Calculated properties

- chlorinated monoclinic HfO2(-111), with 2.3 terminal Cl and 6.9 bridging Cl per nm², reaction Cl* + Hf(OtBu)4 → OtBu* + HfCl(OtBu)3 (Hf(OtBu)4 = tetrakis(tert-butoxo)hafnium), 1.31 nm² cell: optB88-vdW//r²SCAN+rVV10 (remark: r2SCAN+rVV10 missed its lab check on barriers; a higher saddle may lie on the way; crowded by its periodic images; includes the strain of a crowded layer) activation barrier relative to the adsorbed state 2.01 eV, transition-state energy relative to the separated reactants 0.73 eV
- bare (100) face of TiN, reaction [C2H5S2]* + Ru(tmm)(CO)3 → [C2H5S2]Ru(tmm)(CO)2* + CO (Ru(tmm)(CO)3 = tricarbonyl(trimethylenemethane)ruthenium) at a full inhibitor layer of 1,2-ethanedithiol (bound by ethanedithiol → C2H5S2* + ½ H2; 3.4 per nm²), less one molecule per cell,, cell footprint 1.78 nm²: r²SCAN+rVV10 (remark: not checked against measurements; a higher saddle may lie on the way; an unconfirmed saddle; the reference layer relaxed to a lower form) transition-state energy relative to the separated reactants 0.83 eV, activation barrier relative to the adsorbed state 1.73 eV